First-principles data

| crystal | symmetry | case | theory | largest persistent d-electron local moment in the paramagnet [μB] | largest instantaneous d-electron local moment [μB] | quasiparticle mass enhancement |
|---|---|---|---|---|---|---|
| TiCo₂AsP | P3m1, trigonal | superlattice period 1 + 1 | PBEsol+DMFT | 0.160 | 1.611 | 1.300 |